Computed values

[rev-vdW-DF2] Cd4HgTe5 (I-4m2), (100) slab, film 4.6 angstroms in thickness (remark: doubtful: it includes the strain energy of another functional's geometry): surface energy = 0.3 J m-2